Relaxed structures from a DFT study of W on Zn's site in Zn2SnO4 (P4122)

They can include metastable forms and reference structures, such as a clean host or a free molecule. Learned potentials proposed many of the starting structures, and made any amorphous part.

A periodic cell (O64Sn16WZn31, charge +4), relaxed in r2SCAN with forces of up to 0.13 eV/Å left:
112
Lattice="6.133 6.133 -8.6148 6.133 -6.133 -8.6148 -6.133 6.133 -8.6148" pbc="T T T"
O 6.003 4.644 -23.659
Zn 4.625 6.116 -23.522
O 4.546 3.203 -21.618
O 7.707 3.208 -21.452
Sn 3.06 4.681 -21.511
Zn 6.128 4.744 -21.516
O 4.556 6.075 -21.538
Sn 7.539 3.083 -19.388
O 2.944 4.54 -19.435
O 6.192 4.584 -19.444
O 2.839 1.534 -19.269
O 6.181 1.565 -19.3
O 9.066 1.587 -19.26
O 2.919 7.719 -19.294
Zn 4.611 4.637 -18.299
O 7.725 0.034 -17.275
O 10.849 0.127 -17.316
O 1.431 2.81 -17.304
O 7.713 2.968 -17.305
O 1.564 6.189 -17.301
O 1.575 9.067 -17.312
O 4.537 0.035 -17.187
Zn 6.132 1.341 -17.231
Sn 3.167 1.477 -17.243
Sn 9.094 1.477 -17.221
O 4.55 2.968 -17.158
O 4.57 6.209 -17.162
Sn 3.07 7.567 -17.224
O 1.415 0.126 -17.148
Zn 1.567 4.666 -16.104
Zn 1.542 10.499 -15.993
O -0.009 1.579 -15.33
O 9.425 1.535 -15.195
O 3.198 1.587 -15.203
O 6.083 1.565 -15.162
O 3.202 7.72 -15.154
Zn 4.763 -0.009 -15.064
Sn -1.466 3.128 -15.056
Sn 4.724 3.084 -15.073
Zn -1.374 6.173 -15.073
Zn 4.758 6.153 -15.081
O -0.053 7.734 -15.137
Sn -1.451 9.207 -15.081
O 3.199 -1.572 -14.983
O 6.071 -1.559 -15.012
O 9.331 -1.552 -14.982
O 3.203 4.544 -15.002
O -0.064 4.557 -15.036
O 6.071 4.585 -15.018
Zn 7.647 1.542 -13.961
Zn 1.56 7.688 -14.004
Zn 1.706 1.558 -13.904
O 4.565 -2.925 -12.992
O 4.559 -0.051 -12.981
O -1.573 3.177 -13.027
O 4.556 3.207 -13.01
O -1.573 6.062 -12.994
O 4.577 6.066 -12.962
Sn 3.07 -1.433 -12.911
Zn 6.126 -1.363 -12.933
O 1.554 -0.067 -12.885
O 7.704 -0.071 -12.853
O 1.566 3.208 -12.855
Sn 3.062 4.7 -12.936
Zn 6.136 4.743 -12.947
Zn 0.005 4.769 -12.914
O 1.572 6.082 -12.867
O 7.704 -2.956 -12.821
O 7.717 3.202 -12.845
Zn -1.516 7.676 -11.887
Zn 4.427 7.691 -11.942
Zn -1.559 1.565 -11.797
Zn 4.572 1.554 -11.843
O -3.2 4.581 -10.866
O 2.931 4.562 -10.864
Sn 7.597 -3.006 -10.791
O 2.928 -1.589 -10.844
O 6.195 -1.577 -10.812
Zn 1.372 0.019 -10.766
Zn 7.505 0.039 -10.774
Sn 1.428 3.069 -10.77
Sn 7.582 3.074 -10.767
O 0.06 4.573 -10.834
O 6.26 4.644 -10.804
Zn 1.366 6.124 -10.784
O 0.06 1.575 -10.713
O 2.929 1.587 -10.694
O 6.184 1.601 -10.71
O 6.14 -4.554 -10.52
Zn 4.59 4.366 -9.854
Zn 4.565 -1.468 -9.743
Zn -1.544 4.532 -9.701
O 1.56 0.075 -8.684
O 1.586 2.933 -8.705
W 6.133 -4.84 -8.617
Zn -0.001 1.399 -8.616
Sn 3.06 1.433 -8.624
Zn 6.132 1.375 -8.616
O 4.7 -3.324 -8.545
O 4.566 0.055 -8.546
O -1.587 2.933 -8.527
O 4.556 2.933 -8.536
Zn 1.52 -1.497 -7.548
Zn 1.54 4.532 -7.533
O 3.212 1.587 -6.554
O -0.062 1.575 -6.52
Sn -1.43 3.069 -6.463
O 3.187 -1.594 -6.412
Zn 1.557 1.566 -5.436
Sn 3.07 -1.452 -4.337
O 1.575 -0.058 -4.31
Zn 1.508 -0.018 -2.326

A periodic cell (O64Sn16WZn31, charge +2), relaxed in r2SCAN with forces of up to 0.39 eV/Å left:
112
Lattice="6.133 6.133 -8.6148 6.133 -6.133 -8.6148 -6.133 6.133 -8.6148" pbc="T T T"
O 6.019 4.626 -23.666
Zn 4.646 6.117 -23.618
O 4.543 3.212 -21.629
O 4.564 6.093 -21.582
O 7.689 3.221 -21.467
Sn 3.067 4.707 -21.535
Zn 6.125 4.763 -21.539
Zn 4.566 7.695 -20.423
O 2.955 4.557 -19.455
O 6.184 4.585 -19.453
Sn 7.529 3.074 -19.396
O 2.878 1.538 -19.312
O 6.159 1.568 -19.327
O 9.012 1.578 -19.298
O 2.915 7.715 -19.284
Zn 4.607 4.604 -18.29
O 10.739 0.148 -17.3
O 1.548 2.833 -17.288
O 7.669 2.949 -17.309
O 1.561 6.176 -17.283
O 1.575 9.069 -17.297
O 4.595 0.013 -17.159
O 1.523 0.141 -17.154
W 0.001 1.388 -17.226
Sn 3.178 1.43 -17.235
Zn 6.127 1.362 -17.227
Sn 9.072 1.427 -17.218
O 4.564 6.196 -17.159
Sn 3.062 7.561 -17.215
O 4.585 2.948 -17.14
Zn 7.648 4.606 -16.16
Zn 1.562 4.605 -16.116
Zn 1.546 10.643 -16.089
O -0.008 1.591 -15.293
O 3.245 1.577 -15.152
O 9.381 1.54 -15.142
O 6.096 1.569 -15.125
Sn -1.508 3.112 -15.055
Sn 4.726 3.078 -15.053
Zn 4.749 6.146 -15.069
Zn -1.383 6.155 -15.074
O -0.064 7.715 -15.138
O 3.198 7.711 -15.147
Sn -1.444 9.202 -15.087
O 3.197 -1.576 -14.981
O 6.067 -1.575 -14.99
O 9.325 -1.564 -15.002
Zn 4.78 0 -15.037
O -0.085 4.536 -15.044
O 3.202 4.544 -14.989
O 6.069 4.589 -14.999
Zn 7.675 1.554 -13.955
Zn 1.548 7.695 -14.002
Zn 1.679 1.564 -13.947
O 4.553 -2.931 -12.984
O 4.565 -0.062 -12.951
O -1.587 3.191 -13.01
O 4.564 3.22 -12.983
O -1.574 6.065 -12.997
O 4.569 6.08 -12.952
Sn 3.061 -1.429 -12.911
Zn 6.125 -1.378 -12.911
O 1.552 -0.053 -12.885
O 1.568 3.203 -12.854
Sn 3.062 4.704 -12.923
Zn -0.004 4.756 -12.928
Zn 6.131 4.765 -12.915
O 1.557 6.071 -12.883
O 7.709 -2.942 -12.823
O 7.695 -0.068 -12.841
O 7.709 3.211 -12.824
Zn -1.552 7.684 -11.884
Zn 4.444 7.697 -11.89
Zn 4.57 1.562 -11.833
O 2.924 4.557 -10.853
Sn 7.632 -3.027 -10.773
O 2.919 -1.59 -10.844
O 6.208 -1.6 -10.793
Zn 1.367 0.01 -10.768
Zn 7.501 0.021 -10.763
Sn 1.426 3.065 -10.771
Sn 7.565 3.07 -10.751
O -3.204 4.57 -10.835
O 0.054 4.559 -10.847
O 6.234 4.625 -10.786
Zn 1.342 6.132 -10.795
O 0.055 1.57 -10.712
O 2.919 1.578 -10.691
O 6.183 1.582 -10.697
O 6.131 -4.544 -10.546
Zn 4.562 -1.528 -9.72
Zn -1.531 4.539 -9.688
Zn 4.575 4.51 -9.745
O 1.553 0.063 -8.678
O 1.57 2.921 -8.701
O 1.524 6.145 -8.677
O 4.559 0.042 -8.553
Zn -0.008 1.383 -8.611
Sn 3.056 1.425 -8.623
Zn 6.127 1.366 -8.611
O 4.574 -3.303 -8.546
O -1.583 2.922 -8.522
O 4.544 2.936 -8.541
Zn 1.517 4.537 -7.535
O 3.206 1.582 -6.555
O -0.066 1.571 -6.508
Sn -1.441 3.064 -6.452
O 3.166 -1.577 -6.382
Zn 1.557 1.562 -5.415
Sn 3.055 -1.428 -4.303
O 1.559 -0.039 -4.255
Zn 1.478 -0.018 -2.218

A periodic cell (O64Sn16WZn31, charge +2, atomic moments summing to 1.9 μB), relaxed in r2SCAN:
112
Lattice="6.133 6.133 -8.6148 6.133 -6.133 -8.6148 -6.133 6.133 -8.6148" pbc="T T T"
O 6.04 4.612 -23.655
Zn 4.672 6.123 -23.633
O 4.554 3.211 -21.629
O 4.566 6.088 -21.589
O 7.706 3.212 -21.46
Sn 3.071 4.702 -21.537
Zn 6.136 4.761 -21.537
Zn 4.57 7.691 -20.429
O 2.961 4.554 -19.46
Sn 7.558 3.071 -19.392
O 6.199 4.574 -19.447
O 2.898 1.545 -19.296
O 6.182 1.568 -19.321
O 9.051 1.573 -19.292
O 2.918 7.716 -19.293
Zn 4.612 4.599 -18.294
O 1.541 2.864 -17.307
O 7.712 2.933 -17.312
O 1.568 6.18 -17.288
O 1.577 9.062 -17.309
O 4.575 0.027 -17.177
O 1.516 0.093 -17.223
O 10.739 0.084 -17.223
W 0.007 1.413 -17.233
Sn 3.139 1.427 -17.233
Zn 6.133 1.36 -17.23
Sn 9.132 1.419 -17.231
O 4.56 2.935 -17.151
O 4.568 6.194 -17.166
Sn 3.068 7.563 -17.223
Zn 7.654 4.598 -16.168
Zn 1.558 4.614 -16.115
Zn 1.553 10.636 -16.104
O -0.029 1.613 -15.227
O 3.213 1.574 -15.171
O 9.362 1.551 -15.167
O 3.205 7.711 -15.155
Zn 4.772 -0.003 -15.057
O 6.082 1.567 -15.141
Sn 4.708 3.071 -15.069
Zn 4.755 6.144 -15.074
Zn -1.382 6.155 -15.076
O -0.057 7.711 -15.138
Sn -1.435 9.205 -15.087
O 3.203 -1.575 -14.993
O 6.073 -1.567 -15.01
O 9.333 -1.565 -14.998
Sn -1.495 3.101 -15.046
O 3.2 4.546 -14.993
O -0.086 4.551 -15.037
O 6.066 4.575 -15.016
Zn 1.617 1.572 -13.964
Zn 7.665 1.557 -13.972
Zn 1.559 7.695 -14.007
O 4.56 -2.923 -13
O 4.568 -0.057 -12.969
O -1.589 3.194 -13.004
O 4.558 3.211 -13.002
O -1.573 6.07 -12.99
O 4.569 6.078 -12.966
Sn 3.066 -1.428 -12.924
Zn 6.131 -1.37 -12.923
O 1.562 -0.053 -12.884
O 7.704 -0.062 -12.857
Sn 3.065 4.703 -12.923
Zn 0 4.762 -12.923
Zn 6.127 4.759 -12.924
O 1.563 6.076 -12.88
O 7.719 -2.939 -12.842
O 1.569 3.21 -12.848
O 7.708 3.212 -12.833
Zn -1.533 7.69 -11.877
Zn 4.508 7.702 -11.888
Zn 4.572 1.56 -11.84
O 2.932 -1.586 -10.854
O 2.926 4.558 -10.855
Sn 7.625 -3.029 -10.799
O 6.216 -1.58 -10.811
Zn 1.377 0.011 -10.773
Zn 7.513 0.024 -10.771
Sn 1.43 3.065 -10.77
Sn 7.563 3.073 -10.76
O -3.206 4.572 -10.849
O 0.057 4.565 -10.838
O 6.224 4.616 -10.804
Zn 1.358 6.13 -10.792
O 0.058 1.567 -10.716
O 2.926 1.577 -10.693
O 6.188 1.579 -10.709
O 6.151 -4.517 -10.616
Zn 4.575 -1.52 -9.731
Zn -1.544 4.541 -9.697
Zn 4.574 4.512 -9.738
O 1.563 0.061 -8.681
O 1.577 2.922 -8.703
O 1.554 6.16 -8.672
O 4.563 0.046 -8.559
Zn -0.001 1.379 -8.616
Sn 3.064 1.43 -8.625
Zn 6.132 1.365 -8.616
O 4.604 -3.277 -8.542
O -1.58 2.923 -8.531
O 4.555 2.928 -8.539
Zn 1.539 4.541 -7.538
O 3.212 1.58 -6.554
O -0.06 1.568 -6.516
Sn -1.433 3.065 -6.463
O 3.172 -1.58 -6.389
Zn 1.561 1.56 -5.418
Sn 3.06 -1.432 -4.312
O 1.564 -0.045 -4.261
Zn 1.457 -0.008 -2.222

A periodic cell (O64Sn16WZn31, charge +3, atomic moments summing to 1 μB), relaxed in r2SCAN with forces of up to 0.23 eV/Å left:
112
Lattice="6.133 6.133 -8.6148 6.133 -6.133 -8.6148 -6.133 6.133 -8.6148" pbc="T T T"
O 6.017 4.632 -23.665
Zn 4.644 6.113 -23.579
O 4.549 3.208 -21.628
O 4.563 6.082 -21.569
O 7.704 3.213 -21.459
Sn 3.067 4.692 -21.525
Zn 6.131 4.75 -21.531
Sn 7.544 3.076 -19.392
O 2.962 4.55 -19.448
O 6.194 4.58 -19.447
O 2.864 1.534 -19.284
O 6.175 1.568 -19.316
O 9.045 1.579 -19.289
O 2.922 7.719 -19.292
Zn 4.615 4.613 -18.289
O 10.774 0.126 -17.323
O 1.511 2.834 -17.304
O 7.71 2.943 -17.311
O 1.567 6.187 -17.295
O 1.58 9.067 -17.308
O 4.568 0.026 -17.177
Sn 3.159 1.436 -17.23
Zn 6.133 1.356 -17.231
Sn 9.109 1.437 -17.232
O 4.556 2.943 -17.152
O 4.57 6.201 -17.163
Sn 3.071 7.566 -17.223
O 1.49 0.129 -17.14
Zn 7.65 4.611 -16.172
Zn 1.563 4.639 -16.115
Zn 1.554 10.595 -16.065
O -0.01 1.597 -15.31
O 9.399 1.534 -15.177
O 3.219 1.578 -15.173
O 3.205 7.714 -15.153
Zn 4.776 -0.003 -15.052
O 6.09 1.568 -15.146
Sn -1.496 3.119 -15.058
Sn 4.72 3.075 -15.071
Zn 4.758 6.148 -15.078
Zn -1.38 6.164 -15.075
O -0.058 7.723 -15.139
Sn -1.445 9.207 -15.087
O 3.205 -1.574 -14.985
O 6.073 -1.567 -15.005
O 9.328 -1.557 -14.994
O -0.079 4.547 -15.044
O 3.202 4.543 -14.999
O 6.07 4.58 -15.015
Zn 7.663 1.55 -13.963
Zn 1.558 7.694 -14.008
Zn 1.679 1.563 -13.929
O 4.563 -2.925 -12.993
O 4.566 -0.058 -12.966
O -1.581 3.184 -13.022
O 4.559 3.212 -13.004
O -1.575 6.064 -12.995
O 4.575 6.071 -12.96
Sn 3.067 -1.431 -12.916
Zn 6.13 -1.37 -12.923
O 1.556 -0.061 -12.887
O 7.705 -0.069 -12.852
O 1.566 3.207 -12.854
Sn 3.063 4.701 -12.932
Zn 6.132 4.749 -12.93
Zn 0.001 4.764 -12.923
O 1.566 6.075 -12.883
O 7.711 -2.949 -12.827
O 7.714 3.208 -12.835
Zn -1.532 7.684 -11.884
Zn 4.451 7.696 -11.92
Zn -1.56 1.56 -11.81
Zn 4.574 1.56 -11.838
O -3.199 4.576 -10.853
O 2.926 4.559 -10.863
Sn 7.627 -3.012 -10.792
O 2.929 -1.589 -10.849
O 6.21 -1.586 -10.803
Zn 1.372 0.014 -10.769
Zn 7.511 0.031 -10.771
Sn 1.429 3.065 -10.771
Sn 7.575 3.073 -10.76
O 0.058 4.566 -10.842
O 6.246 4.632 -10.797
Zn 1.355 6.13 -10.797
O 0.058 1.571 -10.717
O 2.926 1.581 -10.695
O 6.189 1.589 -10.708
O 6.14 -4.536 -10.538
Zn 4.575 4.461 -9.783
Zn 4.568 -1.493 -9.732
Zn -1.537 4.535 -9.694
O 1.56 0.067 -8.683
O 1.579 2.926 -8.707
O 1.564 6.16 -8.671
W 6.129 -4.769 -8.616
O 4.564 0.054 -8.551
Zn -0.001 1.39 -8.616
Sn 3.059 1.432 -8.625
Zn 6.132 1.373 -8.615
O 4.62 -3.297 -8.545
O -1.581 2.926 -8.526
O 4.551 2.932 -8.539
Zn 1.533 4.535 -7.54
O 3.209 1.586 -6.555
O -0.06 1.572 -6.516
Sn -1.431 3.067 -6.461
O 3.17 -1.584 -6.398
Zn 1.558 1.56 -5.423
Sn 3.063 -1.441 -4.321
O 1.568 -0.051 -4.278
Zn 1.486 -0.02 -2.268

A periodic cell (O64Sn16WZn31, charge +4), relaxed in r2SCAN with forces of up to 0.21 eV/Å left:
112
Lattice="6.133 6.133 -8.6148 6.133 -6.133 -8.6148 -6.133 6.133 -8.6148" pbc="T T T"
O 6.075 4.598 -23.609
O 4.544 3.206 -21.625
O 4.599 6.074 -21.618
O 7.701 3.249 -21.45
Zn 6.044 4.62 -21.505
Zn 4.544 7.686 -20.456
O 2.932 4.563 -19.463
O 6.201 4.579 -19.45
O 2.922 1.584 -19.361
Sn 7.56 3.058 -19.366
O 6.184 1.565 -19.32
O 9.064 1.584 -19.311
O 2.929 7.719 -19.301
Zn 4.555 4.593 -18.307
Sn 3.066 1.418 -17.353
O 7.698 0.046 -17.292
O 1.566 2.89 -17.316
O 7.719 2.93 -17.299
O 1.57 6.193 -17.291
O 1.584 9.057 -17.312
O 1.546 0.089 -17.229
O 10.711 0.064 -17.164
Zn 6.134 1.36 -17.227
Sn 9.19 1.424 -17.243
O 4.574 6.184 -17.163
Zn 0.011 7.507 -17.231
Sn 3.07 7.564 -17.233
O 4.541 0.061 -17.13
O 4.502 2.902 -17.094
Zn 1.549 4.591 -16.198
Zn 1.557 10.672 -16.158
O 9.38 1.568 -15.158
O 3.225 7.707 -15.155
Zn 4.835 -0.061 -15.082
Zn 10.756 -0.086 -15.11
O 2.984 1.575 -15.08
O 6.021 1.569 -15.117
Sn 4.776 3.151 -15.076
Zn -1.363 6.159 -15.07
Zn 4.793 6.182 -15.081
O -0.041 7.701 -15.124
Sn -1.421 9.194 -15.082
O 3.211 -1.571 -14.968
O 6.094 -1.578 -15.006
O 9.337 -1.586 -14.99
O 0.048 1.569 -14.968
O -0.039 4.5 -14.997
O 3.172 4.492 -14.972
O 6.106 4.624 -15.004
W 1.55 1.544 -14.003
Zn 7.681 1.58 -13.972
Zn 1.573 7.689 -14.026
O 4.606 -2.96 -13.011
O 4.499 -0.038 -13
O 1.57 0.051 -13.029
O -1.569 3.211 -13.028
O 4.493 3.178 -13.028
O -1.579 6.099 -12.989
O 4.625 6.107 -12.991
Sn 3.152 -1.543 -12.904
Zn 6.153 -1.361 -12.924
Sn 9.19 -1.418 -12.917
O 7.699 -0.037 -12.875
O 1.579 2.976 -12.918
Sn -3.075 4.726 -12.901
Zn -0.063 4.84 -12.919
Sn 3.151 4.781 -12.925
Zn 6.184 4.79 -12.912
O 1.569 6.024 -12.885
O 7.713 -2.897 -12.847
O 7.709 3.226 -12.84
Zn -1.551 7.708 -11.871
Zn 4.588 1.556 -11.807
O 2.893 -1.527 -10.867
O 0.066 4.54 -10.874
O 2.902 4.501 -10.907
O 6.213 -4.563 -10.76
Sn 7.562 -3.041 -10.795
O 6.178 -1.553 -10.836
Zn 7.513 0.017 -10.769
O 0.092 1.543 -10.768
Sn 7.565 3.07 -10.763
O -3.211 4.577 -10.838
O 6.185 4.574 -10.832
Zn 1.364 6.134 -10.773
O 2.892 1.564 -10.681
O 6.19 1.572 -10.71
Zn 1.366 -0.037 -10.604
Sn 1.42 3.066 -10.644
Zn 4.595 -1.539 -9.687
Zn 4.592 4.549 -9.689
Zn -1.571 4.556 -9.696
Zn 6.097 -4.773 -8.775
O 1.57 0.077 -8.618
Zn -0.005 1.37 -8.586
Sn 3.09 1.428 -8.585
O 1.583 2.919 -8.638
O 4.605 -3.244 -8.513
O 4.576 0.044 -8.542
O -1.557 2.921 -8.544
O 4.561 2.928 -8.534
Zn 1.566 -1.541 -7.533
Zn 1.568 4.574 -7.512
Sn 4.591 -2.983 -6.477
O -0.031 1.581 -6.516
O 3.231 1.582 -6.532
Sn -1.408 3.057 -6.48
O 3.177 -1.525 -6.369
Zn 1.58 1.585 -5.38
O 1.581 -0.031 -4.253
Zn -1.538 1.565 -3.229
Zn 1.373 -0.005 -2.186

A periodic cell (O64Sn16WZn31, charge +3, atomic moments summing to 0.9 μB), relaxed in r2SCAN with forces of up to 0.16 eV/Å left:
112
Lattice="6.133 6.133 -8.6148 6.133 -6.133 -8.6148 -6.133 6.133 -8.6148" pbc="T T T"
Zn 4.637 6.073 -23.715
O 6.072 4.6 -23.619
O 4.554 3.206 -21.625
O 4.602 6.071 -21.614
O 7.717 3.233 -21.452
Zn 6.076 4.638 -21.52
Sn 3.067 4.708 -21.526
Zn 4.538 7.693 -20.466
O 2.937 4.559 -19.459
O 6.207 4.57 -19.458
Sn 7.566 3.048 -19.374
O 2.919 1.576 -19.314
O 6.187 1.559 -19.321
O 9.067 1.579 -19.304
O 2.926 7.722 -19.302
Zn 4.566 4.581 -18.307
O 7.698 0.047 -17.288
Sn 3.059 1.422 -17.285
O 1.562 2.906 -17.299
O 7.715 2.932 -17.307
O 1.571 6.195 -17.29
O 1.587 9.057 -17.31
O 1.534 0.093 -17.205
O 10.706 0.072 -17.159
Zn 6.13 1.364 -17.229
Sn 9.184 1.43 -17.237
O 4.578 6.187 -17.181
Zn 0.008 7.506 -17.23
Sn 3.073 7.563 -17.236
O 4.544 0.055 -17.128
O 4.518 2.901 -17.104
Zn 1.549 4.599 -16.172
Zn 1.563 10.673 -16.15
O 9.365 1.581 -15.156
O 3.22 7.706 -15.162
Zn 4.843 -0.063 -15.079
O 3.071 1.616 -15.072
O 6.042 1.559 -15.12
Sn 4.75 3.11 -15.068
Zn -1.385 6.169 -15.071
Zn 4.775 6.153 -15.087
O -0.048 7.707 -15.128
Sn -1.424 9.199 -15.086
O 3.226 -1.585 -14.975
O 9.339 -1.581 -14.987
O -0.019 1.636 -14.981
O -0.062 4.544 -15.001
O 3.195 4.527 -14.987
O 6.089 4.594 -15.011
W 1.52 1.518 -14
Zn 7.681 1.577 -13.973
Zn 1.571 7.685 -14.022
O 4.611 -2.968 -13.011
O 4.541 -0.057 -12.993
O 1.63 -0.027 -13.032
O -1.586 3.225 -13.022
O 4.527 3.198 -13.011
O -1.597 6.107 -12.982
O 4.591 6.091 -12.987
Sn 3.158 -1.535 -12.907
Zn 6.17 -1.377 -12.923
O 7.711 -0.043 -12.869
O 1.621 3.065 -12.923
Zn -0.065 4.843 -12.918
Sn 3.108 4.752 -12.932
Zn 6.149 4.776 -12.911
O 1.558 6.042 -12.879
O 7.725 -2.913 -12.837
O 7.705 3.222 -12.833
Zn 4.593 1.557 -11.824
Zn -1.567 7.709 -11.845
O 2.907 -1.546 -10.866
O 0.058 4.541 -10.872
O 2.902 4.514 -10.896
Sn 7.571 -3.048 -10.777
O 6.188 -1.559 -10.829
Zn 7.512 0.014 -10.768
O 0.093 1.528 -10.797
Sn 7.562 3.074 -10.76
O -3.214 4.579 -10.833
O 6.189 4.58 -10.818
Zn 1.372 6.123 -10.769
O 6.207 -4.561 -10.74
O 2.902 1.556 -10.698
O 6.192 1.572 -10.708
Sn 1.421 3.056 -10.713
Zn 1.38 -0.044 -10.64
Zn 4.593 -1.539 -9.687
Zn -1.567 4.563 -9.694
Zn 4.579 4.564 -9.698
Zn 6.095 -4.751 -8.737
O 1.574 2.917 -8.684
O 1.571 0.071 -8.639
Zn -0.001 1.37 -8.607
Sn 3.081 1.437 -8.605
O 4.585 -3.226 -8.514
O 4.568 0.054 -8.55
O -1.553 2.917 -8.547
O 4.555 2.936 -8.539
Zn 1.548 -1.545 -7.536
Zn 1.573 4.563 -7.53
Sn 4.598 -2.978 -6.474
O -0.038 1.56 -6.525
O 3.218 1.592 -6.545
Sn -1.406 3.046 -6.479
O 3.165 -1.524 -6.368
O -0.028 4.538 -6.394
Zn 1.57 1.573 -5.386
Sn 3.043 -1.405 -4.285
O 1.559 -0.036 -4.245
Zn -1.541 1.548 -3.231
Zn 1.376 0 -2.163
